Calculated properties

With r2SCAN+rVV10, we obtain for the reaction SiH2(g) + H* → SiH3* (insertion in a surface bond) at a surface C atom at a step's edge on vicinal 4H-SiC(0001) surface with bilayer steps and H termination (2.62 nm² cell) a d(Si–C) at the TS (bond formed) of 2.35 angstrom, a d(Si–H) at the TS (bond formed) of 1.52 angstrom, a R(C-H) in the transition-state geometry, bond broken of 1.57 angstrom and a lower bound on the imaginary frequency of the transition state of 1113 1/cm.